rev-vdW-DF2 gives HCl on the Si-terminated PtSi(011) surface (axes b < a < c) with a precoverage of 10.1 F per nm² (A = 1.58 nm²) (remark: this method missed its lab check on clean surfaces; the surface itself rearranges; the layer rearranges into a lower form than its reference; an adsorbed state may be short-lived; the layer has a lower arrangement that the search missed; may include a further rebuilding of the surface) an adsorption energy (negative if bound) of -0.13 eV and a change in adsorption energy from the clean surface (positive if weaker) of 0.11 eV.
HSE predicts that interstitial H near the interface of SiO2 on relaxed Si0.75Ge0.25(001) (distance to interface 2 = 5.8 Å, in a-SiO$_2$, CN(O) = 1 at q = +1, CN(Si) = 1 at q = -1) (remark: one site in one model; one charge is only metastable; its depth differs with its charge; this method missed its lab check; includes rebonding) has a mass-weighted displacement ΔQ between the charge states (+1/0) of 4.9 amu^½ Å.
r2SCAN on HSE06 geometries gives a defect pair of magnesium at the gallium position and beryllium at the gallium position (Mg$_{\mathrm{Ga}}$–Be$_{\mathrm{Ga}}$) in α-gallium(III) nitride (q = -1, S = 1/2, approximately C1 symmetry) a net spin on all the Be atoms of 0.00 electrons, a net spin on all the Ga atoms of -0.02 electrons, a net spin on all the Mg atoms of 0.03 electrons and a net spin on all the N atoms of 1.00 electrons.
r2SCAN+rVV10 gives Zn/W co-doped zinc-blende AlN (12.5% Zn and 4.17% W, as fractions of cation sites) (no applied stress, one SQS realization with cell contents Al$_{40}$Zn$_6$W$_2$N$_{48}$) (remark: not checked against measurements) a lattice constant a of 4.412 Å.
r2SCAN molecular dynamics gives the recoil ejection of SiO2(OH)2 from the surface of 2×1-reconstructed Si$_{0.5}$Ge$_{0.5}$(100) with one H on each dimer atom, modified by adding O at 13.1 per nm² (kick along the outward normal to the group SiO2(OH)2 as a whole with ligands that it shared with its neighbours, which has 1 O-Ge and 1 O-Si bonds to the surface and whose Si lies 1.80 Å below the highest atom, 1.22 nm² cell at 0 K, one trajectory after a recoil of 12.43 eV) (remark: may be off, as the trajectory didn't conserve energy well) an angle of its flight from the normal (as the SiO(OH)2 comes clear) of 33 degrees, a kinetic energy of its lateral motion (as the SiO(OH)2 comes clear) of 0.11 eV, a kinetic energy of its rotation and vibration (as the SiO(OH)2 comes clear) of 1.13 eV, a kinetic energy of the slab (as the SiO(OH)2 comes clear) of 3.01 eV and a largest displacement in the slab (as the SiO(OH)2 comes clear) of 2.18 Å.
RPBE on r2SCAN+rVV10 geometries predicts that single Mn atom on suspended monolayer h-BN with a B monovacancy, 4% biaxial tension applied (remark: not checked against measurements; leaving the opening costs more) has a barrier to pass through the sheet from where it lands of 0.30 eV.
HSE06 ΔSCF gives a Hf atom (bonded to 6 O at 1.95 to 2.47 Å; 2.5 Å from the defect's centre; 0.6 Å into the amorphous HfO2 from the SiO2/HfO2 interface nearest the channel's upper face) at an O vacancy (charge 0; 1.6 Å into the amorphous HfO2 from the SiO2/HfO2 interface nearest the channel's upper face) in a stack of (001) silicon with HfO$_2$ over an interlayer of SiO$_2$ (remark: atoms' shifts narrowly missed their lab check; one small model of the interface; atoms move off their sites; the defect has rebonded away from its first site; without the defect, a final state kept from drawing electrons into an empty level; a final state kept from drawing electrons into an empty level; the frozen core made Hf's shifts 21% too large in test molecules) a core-level Hf 4f binding-energy shift (relative to the same atom without the defect) of -0.69 eV.
PBEsol on rescaled r2SCAN geometries predicts that the C_i-H_i defect pair in RuAl (ruthenium aluminide) (Pm$\bar{3}$m) (CsCl-type structure, 108-site supercell, separation 3.38 Å, 1 shared host neighbour, C with 2 Al and 4 Ru neighbours, H with 2 Ru and 2 Al neighbours) (remark: not checked against measurements) has a binding energy (positive if they attract) of -0.024 eV.
rev-vdW-DF2 gives Si$_2$H$_6$ on Cl/Ru(0001) at an Cl precoverage of 5.9 atoms/nm² (A = 1.02 nm²) (remark: an adsorbate has partly split; it may split as it lands) a shortest bond from adsorbate Si to surface Ru of 2.37 Å, a shortest bond from adsorbate H to surface Ru of 1.69 Å, a longest Si-H bond length within the adsorbate of 1.83 Å and a Si-Si bond length within the adsorbate of 2.83 Å.
rev-vdW-DF2 predicts that OH adsorbed on Mo(321) precovered with 6.3 I per nm² (1.11 nm² cell) has a net Bader charge on the adsorbate of -0.59 e, a work function change on adsorption of -0.02 eV and a highest harmonic wavenumber of the adsorbate of 3611 cm-1.
rev-vdW-DF2//r2SCAN+rVV10 gives the reaction AsH2C(CH3)3(g) → AsHC(CH3)3* + H* (dissociative adsorption; AsHC(CH3)3 goes to the Al atom and H to the Sb atom) at two bonded surface atoms (bare Al and bare Sb) on AlSb(110) clean surface (surface supercell of 1.61 nm²) (remark: not checked against measurements) an adsorption energy before reaction (negative if bound) of -0.97 eV and a reaction energy (from the separated reactants to the product) of -0.48 eV.
r2SCAN with semicore states predicts that a Ga atom (bonded to 5 O at 1.87 to 2.09 Å) in amorphous multicomponent oxide with In, Ga and Zn cations in a mole ratio of 2:1:3 (pristine, quenched model 6) (remark: such values missed their lab check; a learned potential made the glass; the sign means little, as η is near 1) has a quadrupole coupling C_Q of ⁷¹Ga of -8.7 MHz.
RPBE predicts that TaAl$_3$ (tantalum trialuminide) (I4/mmm) (D0₂₂, strain along the (110) normal only, in-plane cell frozen) has a true tensile stress (at 1.2% tensile strain) of 3.33 GPa, a true tensile stress (at 3% tensile strain) of 7.64 GPa, a true tensile stress (at 6% tensile strain) of 13.3 GPa, a true tensile stress (at 9% tensile strain) of 17.3 GPa, a true tensile stress (at 12% tensile strain) of 20.2 GPa and a true tensile stress (at 15% tensile strain) of 22.0 GPa.
r2SCAN molecular dynamics gives the recoil ejection of Hf from the surface of reconstructed bare monoclinic HfO$_2$(001) with O then replaced by 2 Cl at 2.8 per nm² (Hf kicked along the outward surface normal with 15.22 eV, bonded by 4 Hf-O and 2 Hf-Cl bonds, 3.39 Å beneath the topmost atom, 1.06 nm² supercell, T = 0 K, single trajectory) (remark: may be off, as the trajectory didn't conserve energy well) a gain in potential energy (at 14.43 fs) of 2.44 eV, a gain in potential energy (at 27.44 fs) of 4.71 eV, a gain in potential energy (at 45.32 fs) of 6.13 eV, a gain in potential energy (at 69.32 fs) of 8.76 eV, a gain in potential energy (at 96.31 fs) of 10.02 eV and a gain in potential energy (at 135.31 fs) of 10.36 eV.
r2SCAN on r2SCAN+rVV10 geometries predicts that a substrate-free Hf$_{0.5}$Zr$_{0.5}$O$_2$ film 6 cation layers thick, cut parallel to the ($\bar{1}$11) plane of the monoclinic P21/c crystal (Hf and Zr in alternate planes, 2×1 cell, bare, doped with 2 La for Hf and 1 O vacancy per 88 Å² cell, dopants in the second cation layer) (remark: the same calculation in r2SCAN+rVV10 missed its lab check) has a segregation energy from the film's middle (negative if favorable) of -0.111 eV per La.
GGA-PBEsol gives substitutional Sc on the Nb site at the 1/2⟨111⟩ screw dislocation in Nb (niobium metal) (Im$\bar{3}$m) (1/2⟨111⟩ dislocation, line along ⟨111⟩, one defect every 8.5 Å along the dislocation) (remark: the same calculation in r2SCAN missed its lab check in other metals) a binding energy to the dislocation (positive if they attract) of 0.26 eV.
DD-r2SCAN predicts that a defect pair of titanium at the silicon position and magnesium at the silicon position (Ti$_{\mathrm{Si}}$–Mg$_{\mathrm{Si}}$) in 4H-silicon carbide (P6$_3$mc) (Si_k–Si_k site pair, M(q = -1) = 1 μ_B, M(q = -2) = 0 μ_B) (remark: from an extrapolated curve; such barriers missed their lab check, and real ones can be far lower) has a classical capture barrier from the configuration-coordinate curves (hole capture at charge -2) of 0.79 eV.
r2SCAN molecular dynamics gives the recoil ejection of AlH from the surface of pristine Al(111) after an uptake of 1.2 H atoms nm⁻² (kick along the outward normal to the group AlH as a whole, which has 9 Al-Al and 2 H-Al bonds to the surface and whose Al lies 0.86 Å below the highest atom, 0.83 nm² cell at 0 K, one trajectory after a recoil of 4.734 eV, the departing fragment being the kicked atoms with any ligands that hung on them, less any that have broken away) a kinetic energy of the departing fragment along the normal (at 9.24 fs) of 4.35 eV, a kinetic energy of the departing fragment along the normal (at 19.11 fs) of 3.77 eV, a kinetic energy of the departing fragment along the normal (at 29.6 fs) of 3.21 eV, a kinetic energy of the departing fragment along the normal (at 40.8 fs) of 2.74 eV, a kinetic energy of the departing fragment along the normal (at 52.83 fs) of 2.41 eV and a kinetic energy of the departing fragment along the normal (at 65.39 fs) of 1.75 eV.
r2SCAN+rVV10//rev-vdW-DF2 gives H$_2$ adsorbed on the Rh(111) surface precovered with 4.0 × 10^14 CHC/cm² (A = 1.01 nm²) (remark: the same calculation in rev-vdW-DF2 missed its lab check on clean surfaces; the surface itself rearranges; an adsorbed state may be short-lived; it may split as it lands; the slab's lower magnetic state isn't used) a change in adsorption energy from the clean surface (positive if weaker) of 0.20 eV.
r²SCAN gives Mo at the coincidence interface of Ru(0001) with β-Si3N4(0001) (one solute atom per 1.58 nm², matched at 25:3 surface cells, rotated by 30°, Si3N4 strained by 2.6% and 2.6%) (remark: not checked against measurements; an idealized interface, with no sites tried inside the Si3N4; the fracture surfaces are metastable; includes a transfer of charge that parted faces wouldn't have) a free-surface segregation energy from a substitutional site in bulk Ru (negative if bound) (solute on the Si3N4 fracture surface) of 1.18 eV.
r2SCAN-D4/SMD//B3LYP-D4 predicts that the oxidative attack of H$_2$O$_2$ on the Zn–Se bond of the Zn(OH)(H$_2$O)$_2$–SeH cluster model of ZnSe in water (3 additional explicit waters, etchant concentration 1 mol L⁻¹, via a stepwise oxidation mechanism, not the lowest route located) (remark: this method missed its lab check; rough, as a constrained structure stands in for a saddle; the metal has fewer neighbors than in many solids, so may react far more easily than its film; the metal may hold too few waters; ωB97M-V's barriers on metals are below measured ones) has a Gibbs energy barrier at 25 °C (largest rise from the reactants or any minimum reached first) of 61.5 kJ/mol.
transition-state theory on r2SCAN+rVV10 predicts that one NH3 molecule in B/P co-doped amorphous silica (3 B and 2 P per 14 Si, Si$_{28}$B$_6$P$_4$O$_{75}$ supercell) (at one cell's bottleneck, in a ring of 9 Si, 1 B, 2 P and 12 O atoms, centred 2.25 Å from the nearest atom of the undisturbed glass, closest contact H to O 2.10 Å) (remark: not checked against measurements; the glass is a bond-switching model; may hold only below about 10^-1 Pa; the barrier is only a lower bound for its path; a lower path may be missing; uncertain by an order of magnitude or more; a real film may be far more permeable) has a log10 of the permeability in mol/(m s Pa) (that cell's, dilute gas, 25 °C) of -17.3.
r2SCAN ΔSCF on r2SCAN+rVV10 geometries gives a Si atom (in C4H9Si; bonded to 4 C) of reacted SiMe4 (split into C4H9Si (on Si) and 3 × H (on N)) on bare β-Si3N4(0001) (coverage 0.67 per nm²) (remark: its lab check passed, but had no case like this; the surface is metastable, as it has a lower form; other products may be lower) a core-level Si 2p3/2 binding energy (from the vacuum level of the adsorbate-free surface, calibrated to one measured line) of 106.18 eV, a core-level Si 2p3/2 binding-energy shift (relative to the substrate's own line) of -0.63 eV, an initial-state part of the Si 2p3/2 shift (relative to the substrate's own line) of -0.69 eV and a final-state (screening) part of the Si 2p3/2 shift (relative to the substrate's own line) of 0.06 eV.
HSE predicts that manganese at the boron position (Mn$_{\mathrm{B}}$) in cubic boron nitride (charge -1, spin 5/2, about Td symmetry, nucleus: N with 4 B at 1.56 to 1.59 Å, 3.0 Å from the atom with the most spin, mean of 12 alike) has a net p spin on the atom (in its PAW sphere) of 0.004 electrons.